DFT results

- Ca3Ag2Ga9(100) surface (#59): r2SCAN electron work function 3.97 eV